Simulation summary

α-Al2O3, magnesium-nitrogen pair (MgAl–NO), charge +3, spin 1/2, about C1 symmetry, nucleus: Al with 5 O at 1.73 to 1.92 Å, 2.34 Å from the atom with the most spin
functional: PBEsol on HSE06 geometries
e²qQ/h of ²⁷Al: -5.18 MHz
Voronoi spin population of the atom: 0.013 electrons

wurtzite AlN (P63mc), Li on Al's site, charge 0, spin 1, about Cs symmetry, nucleus: Al with 4 N at 1.87 to 1.91 Å, 1.91 Å from the atom with the most spin
functional: r2SCAN on HSE06 geometries
e²qQ/h of ²⁷Al: 5.57 MHz
Voronoi spin population of the atom: -0.001 electrons